Q: What does a learned potential (on structures that it relaxed and DFT didn't) give for ZrTa2ReOs2 [No. 123] (ion: Cu, by: interstitial, directions: 1)?
A: The Cu interstitial migration energy Em (machine learning interatomic potential) is 0.23 eV.

Task: estimate the the learned potential PET-MAD (on structures that it relaxed and DFT didn't) result for VWC2 [No. 194] (ion: Cu, by: interstitial).
Answer: Cu interstitial migration energy Em (machine learning interatomic potential) 3.13 eV

Task: estimate the the learned potential PET-MAD (on structures that it relaxed and DFT didn't) result for TaWCN [Pmm2] (ion: Cu, by: interstitial).
Answer: Cu interstitial migration energy Em (machine learning interatomic potential) 2.27 eV and 3D migration barrier of interstitial Cu (machine-learning potential) 4.27 eV

Q: What does the learned potential PET-OMat (on structures that it relaxed and DFT didn't) give for UTi4N5 [No. 166] (ion: Cu, by: interstitial)?
A: The Cu interstitial migration energy Em (machine learning interatomic potential) is 0.64 eV.